Relaxed structures from a DFT study of these cases:
- atomic B on the Ru(10-10) surface; 1.4 B atoms/nm²
- subsurface interstitial B under the Ru(10-10) surface; 1.4 B atoms/nm²
- inward diffusion of B at the Ru(10-10) surface; 1.4 B atoms/nm²
- outward diffusion of B at the Ru(10-10) surface; 1.4 B atoms/nm²
- the transition state for diffusion of B into the Ru(10-10) surface; 1.4 B atoms/nm²

They can include metastable forms, forms that only their symmetry keeps from distorting, and reference structures, such as a clean host or a free molecule. Many lattices were held, and may come from another functional. Learned potentials proposed many of the starting structures, and made any amorphous part.

A slab (1 B and 60 Ru atoms), relaxed in rev-vdW-DF2 with the first 18 atoms held:
61
Lattice="8.127 0 0 0 8.5463 0 0 0 23.7" pbc="T T F"
Ru 1.355 1.068 5.5
Ru 4.064 1.068 5.5
Ru 6.772 1.068 5.5
Ru 1.355 5.341 5.5
Ru 4.064 5.341 5.5
Ru 6.772 5.341 5.5
Ru 0 3.205 6.282
Ru 2.709 3.205 6.282
Ru 5.418 3.205 6.282
Ru 0 7.478 6.282
Ru 2.709 7.478 6.282
Ru 5.418 7.478 6.282
Ru 0 1.068 7.846
Ru 2.709 1.068 7.846
Ru 5.418 1.068 7.846
Ru 0 5.341 7.846
Ru 2.709 5.341 7.846
Ru 5.418 5.341 7.846
Ru 1.355 3.205 8.596
Ru 4.063 3.205 8.599
Ru 6.772 3.206 8.598
Ru 1.355 7.478 8.596
Ru 4.063 7.478 8.599
Ru 6.772 7.477 8.597
Ru 1.353 1.068 10.178
Ru 4.062 1.069 10.191
Ru 6.77 1.068 10.182
Ru 1.37 5.341 10.176
Ru 4.083 5.341 10.201
Ru 6.779 5.341 10.184
Ru 2.711 3.202 10.947
Ru 2.711 7.481 10.947
Ru 0.001 3.203 10.95
Ru 5.422 3.202 10.952
Ru 0.001 7.479 10.95
Ru 5.421 7.481 10.951
Ru 2.697 1.068 12.544
Ru 0.01 5.341 12.536
Ru 2.705 5.341 12.527
Ru 5.402 5.342 12.529
Ru 5.409 1.068 12.555
Ru 8.11 1.068 12.554
Ru 1.354 3.184 13.301
Ru 4.053 3.201 13.308
Ru 6.755 3.224 13.328
Ru 1.354 7.499 13.301
Ru 4.053 7.481 13.308
Ru 6.755 7.459 13.327
B 7.388 5.336 14.563
Ru 1.496 5.341 14.84
Ru 1.322 1.067 14.9
Ru 4.015 1.068 14.875
Ru 6.799 1.068 14.851
Ru 4.218 5.341 14.906
Ru 5.422 3.119 15.522
Ru 2.686 3.201 15.542
Ru 8.085 3.321 15.513
Ru 8.083 7.359 15.511
Ru 2.686 7.481 15.542
Ru 5.422 7.562 15.522
Ru 6.356 5.341 16.284

A slab (1 B and 60 Ru atoms), relaxed in rev-vdW-DF2 with the first 18 atoms held:
61
Lattice="8.127 0 0 0 8.5463 0 0 0 23.7" pbc="T T F"
Ru 1.355 1.068 5.5
Ru 4.064 1.068 5.5
Ru 6.772 1.068 5.5
Ru 1.355 5.341 5.5
Ru 4.064 5.341 5.5
Ru 6.772 5.341 5.5
Ru 0 3.205 6.282
Ru 2.709 3.205 6.282
Ru 5.418 3.205 6.282
Ru 0 7.478 6.282
Ru 2.709 7.478 6.282
Ru 5.418 7.478 6.282
Ru 0 1.068 7.846
Ru 2.709 1.068 7.846
Ru 5.418 1.068 7.846
Ru 0 5.341 7.846
Ru 2.709 5.341 7.846
Ru 5.418 5.341 7.846
Ru 1.356 3.205 8.597
Ru 4.063 3.202 8.595
Ru 6.771 3.205 8.597
Ru 1.358 7.478 8.595
Ru 4.063 7.48 8.589
Ru 6.769 7.478 8.595
Ru 1.348 1.069 10.192
Ru 4.064 1.07 10.188
Ru 6.779 1.069 10.192
Ru 1.356 5.339 10.182
Ru 4.063 5.343 10.176
Ru 6.771 5.339 10.183
Ru 0 3.224 10.95
Ru 0 7.47 10.945
Ru 2.711 3.202 10.955
Ru 5.416 3.203 10.955
Ru 2.708 7.48 10.965
Ru 5.419 7.48 10.965
Ru 0 1.101 12.494
Ru 0 5.335 12.54
Ru 2.716 5.317 12.534
Ru 5.411 5.318 12.534
Ru 2.723 1.084 12.557
Ru 5.404 1.084 12.557
Ru 1.359 3.213 13.32
Ru 4.064 3.212 13.328
Ru 6.768 3.213 13.32
Ru 1.422 7.442 13.274
Ru 6.705 7.442 13.274
Ru 4.064 7.47 13.299
B 0 0.031 14.292
Ru 4.064 1.032 14.881
Ru 1.373 5.339 14.868
Ru 6.755 5.339 14.868
Ru 4.064 5.353 14.872
Ru 1.503 1.18 15.009
Ru 6.624 1.18 15.009
Ru 0 3.244 15.597
Ru 2.729 3.3 15.593
Ru 5.398 3.3 15.593
Ru 2.735 7.469 15.588
Ru 5.392 7.469 15.587
Ru 0 7.287 15.761

A slab (1 B and 60 Ru atoms), relaxed in rev-vdW-DF2 with the first 18 atoms held:
61
Lattice="8.127 0 0 0 8.5463 0 0 0 23.7" pbc="T T F"
Ru 1.355 1.068 5.5
Ru 4.064 1.068 5.5
Ru 6.772 1.068 5.5
Ru 1.355 5.341 5.5
Ru 4.064 5.341 5.5
Ru 6.772 5.341 5.5
Ru 0 3.205 6.282
Ru 2.709 3.205 6.282
Ru 5.418 3.205 6.282
Ru 0 7.478 6.282
Ru 2.709 7.478 6.282
Ru 5.418 7.478 6.282
Ru 0 1.068 7.846
Ru 2.709 1.068 7.846
Ru 5.418 1.068 7.846
Ru 0 5.341 7.846
Ru 2.709 5.341 7.846
Ru 5.418 5.341 7.846
Ru 1.355 3.205 8.6
Ru 4.063 3.205 8.598
Ru 6.773 3.205 8.598
Ru 1.355 7.478 8.601
Ru 4.063 7.476 8.594
Ru 6.772 7.476 8.594
Ru 1.354 1.069 10.178
Ru 4.064 1.069 10.18
Ru 6.772 1.069 10.18
Ru 1.354 5.342 10.177
Ru 4.066 5.337 10.184
Ru 6.77 5.337 10.184
Ru 0.006 7.482 10.947
Ru 2.705 7.483 10.948
Ru 0.001 3.206 10.955
Ru 2.709 3.206 10.955
Ru 5.418 3.201 10.959
Ru 5.418 7.477 10.965
Ru 2.71 1.07 12.549
Ru 5.418 1.065 12.539
Ru 8.126 1.071 12.547
Ru 0.001 5.347 12.532
Ru 2.708 5.346 12.532
Ru 5.417 5.337 12.544
Ru 1.354 3.199 13.314
Ru 4.06 3.217 13.318
Ru 6.775 3.22 13.319
Ru 1.355 7.471 13.318
Ru 4.062 7.472 13.275
Ru 6.774 7.474 13.273
Ru 4.051 1.065 14.846
Ru 6.787 1.069 14.844
Ru 1.354 1.039 14.87
Ru 1.353 5.334 14.862
Ru 4.038 5.325 14.885
Ru 6.791 5.33 14.888
B 5.426 7.953 14.977
Ru 0.015 3.232 15.547
Ru 2.692 3.227 15.548
Ru 5.418 3.183 15.555
Ru 0.036 7.464 15.606
Ru 2.672 7.462 15.606
Ru 5.408 6.624 16.427

A slab (1 B and 60 Ru atoms), relaxed in rev-vdW-DF2 with the first 18 atoms held:
61
Lattice="8.127 0 0 0 8.5463 0 0 0 23.7" pbc="T T F"
Ru 1.355 1.068 5.5
Ru 4.064 1.068 5.5
Ru 6.772 1.068 5.5
Ru 1.355 5.341 5.5
Ru 4.064 5.341 5.5
Ru 6.772 5.341 5.5
Ru 0 3.205 6.282
Ru 2.709 3.205 6.282
Ru 5.418 3.205 6.282
Ru 0 7.478 6.282
Ru 2.709 7.478 6.282
Ru 5.418 7.478 6.282
Ru 0 1.068 7.846
Ru 2.709 1.068 7.846
Ru 5.418 1.068 7.846
Ru 0 5.341 7.846
Ru 2.709 5.341 7.846
Ru 5.418 5.341 7.846
Ru 1.354 3.206 8.598
Ru 4.064 3.205 8.596
Ru 6.772 3.205 8.596
Ru 1.355 7.477 8.598
Ru 4.064 7.478 8.596
Ru 6.772 7.478 8.596
Ru 1.354 1.069 10.181
Ru 4.065 1.068 10.182
Ru 6.771 1.068 10.182
Ru 1.355 5.342 10.185
Ru 4.068 5.342 10.182
Ru 6.768 5.342 10.182
Ru 2.712 3.209 10.949
Ru 8.123 3.208 10.949
Ru 2.712 7.474 10.949
Ru 8.124 7.473 10.949
Ru 5.418 3.204 10.962
Ru 5.418 7.478 10.962
Ru 0.005 1.067 12.514
Ru 2.704 1.068 12.514
Ru 5.418 1.068 12.54
Ru 2.719 5.341 12.544
Ru 8.116 5.34 12.543
Ru 5.418 5.341 12.561
Ru 1.354 3.213 13.302
Ru 4.067 3.202 13.318
Ru 6.769 3.2 13.318
Ru 1.355 7.471 13.303
Ru 4.068 7.484 13.319
Ru 6.769 7.482 13.319
Ru 1.355 5.34 14.848
Ru 1.354 1.068 14.862
Ru 3.95 1.071 14.857
Ru 6.888 1.07 14.859
Ru 4.08 5.341 14.873
Ru 6.757 5.34 14.872
Ru 5.417 3.132 15.594
Ru 0.023 3.235 15.559
Ru 2.686 3.235 15.558
Ru 0.025 7.443 15.557
Ru 2.686 7.448 15.557
Ru 5.419 7.544 15.59
B 5.42 1.056 16.303

A slab (1 B and 60 Ru atoms), relaxed in rev-vdW-DF2 with the first 18 atoms held:
61
Lattice="8.127 0 0 0 8.5463 0 0 0 23.7" pbc="T T F"
Ru 1.355 1.068 5.5
Ru 4.064 1.068 5.5
Ru 6.772 1.068 5.5
Ru 1.355 5.341 5.5
Ru 4.064 5.341 5.5
Ru 6.772 5.341 5.5
Ru 0 3.205 6.282
Ru 2.709 3.205 6.282
Ru 5.418 3.205 6.282
Ru 0 7.478 6.282
Ru 2.709 7.478 6.282
Ru 5.418 7.478 6.282
Ru 0 1.068 7.846
Ru 2.709 1.068 7.846
Ru 5.418 1.068 7.846
Ru 0 5.341 7.846
Ru 2.709 5.341 7.846
Ru 5.418 5.341 7.846
Ru 1.357 3.206 8.598
Ru 4.061 3.206 8.598
Ru 6.772 3.233 8.581
Ru 1.359 7.478 8.604
Ru 4.059 7.478 8.604
Ru 6.773 7.469 8.576
Ru 6.772 1.127 10.103
Ru 1.371 1.082 10.188
Ru 4.047 1.083 10.188
Ru 1.371 5.305 10.189
Ru 4.045 5.304 10.189
Ru 6.772 5.325 10.186
Ru 0.091 7.416 10.913
Ru 5.326 7.416 10.913
Ru 0.006 3.216 10.978
Ru 2.708 3.205 10.988
Ru 5.411 3.217 10.978
Ru 2.708 7.484 10.974
B 6.772 8.517 11.783
Ru 0.075 1.134 12.639
Ru 2.709 1.072 12.593
Ru 5.342 1.134 12.64
Ru 0.004 5.335 12.585
Ru 2.708 5.346 12.573
Ru 5.413 5.335 12.585
Ru 1.375 3.249 13.363
Ru 4.043 3.249 13.363
Ru 6.772 3.226 13.369
Ru 1.376 7.474 13.366
Ru 4.039 7.474 13.366
Ru 6.771 7.415 13.486
Ru 1.361 1.081 14.916
Ru 4.055 1.081 14.917
Ru 6.772 1.085 14.949
Ru 1.353 5.349 14.921
Ru 6.771 5.3 14.946
Ru 4.063 5.35 14.921
Ru 0.005 3.209 15.613
Ru 2.708 3.224 15.608
Ru 5.412 3.209 15.614
Ru 0.007 7.485 15.622
Ru 2.708 7.473 15.602
Ru 5.409 7.486 15.623

A slab (1 B and 60 Ru atoms), relaxed in rev-vdW-DF2 with the first 18 atoms held:
61
Lattice="8.127 0 0 0 8.5463 0 0 0 23.7" pbc="T T F"
Ru 1.355 1.068 5.5
Ru 4.064 1.068 5.5
Ru 6.772 1.068 5.5
Ru 1.355 5.341 5.5
Ru 4.064 5.341 5.5
Ru 6.772 5.341 5.5
Ru 0 3.205 6.282
Ru 2.709 3.205 6.282
Ru 5.418 3.205 6.282
Ru 0 7.478 6.282
Ru 2.709 7.478 6.282
Ru 5.418 7.478 6.282
Ru 0 1.068 7.846
Ru 2.709 1.068 7.846
Ru 5.418 1.068 7.846
Ru 0 5.341 7.846
Ru 2.709 5.341 7.846
Ru 5.418 5.341 7.846
Ru 1.354 3.202 8.596
Ru 4.062 3.205 8.597
Ru 6.774 3.205 8.597
Ru 1.355 7.48 8.59
Ru 4.06 7.478 8.595
Ru 6.775 7.478 8.596
Ru 1.355 1.069 10.189
Ru 4.07 1.069 10.192
Ru 6.766 1.069 10.191
Ru 1.355 5.342 10.177
Ru 4.062 5.339 10.182
Ru 6.774 5.339 10.182
Ru 5.418 3.223 10.949
Ru 5.418 7.468 10.944
Ru 0.002 3.201 10.956
Ru 2.707 3.202 10.956
Ru 2.71 7.479 10.965
Ru 8.126 7.479 10.965
Ru 5.419 1.101 12.488
Ru 0.007 5.316 12.534
Ru 2.703 5.316 12.535
Ru 5.419 5.333 12.539
Ru 0.014 1.082 12.557
Ru 2.696 1.082 12.558
Ru 1.355 3.209 13.328
Ru 4.06 3.21 13.321
Ru 6.776 3.21 13.322
Ru 3.997 7.439 13.277
Ru 6.838 7.44 13.277
Ru 1.355 7.468 13.299
B 5.417 0.045 14.283
Ru 1.354 1.029 14.88
Ru 1.354 5.347 14.872
Ru 4.045 5.335 14.869
Ru 6.792 5.336 14.868
Ru 3.912 1.177 15.019
Ru 6.923 1.176 15.019
Ru 5.418 3.24 15.6
Ru 0.018 3.296 15.595
Ru 2.69 3.298 15.594
Ru 0.024 7.465 15.587
Ru 2.684 7.464 15.586
Ru 5.418 7.293 15.749
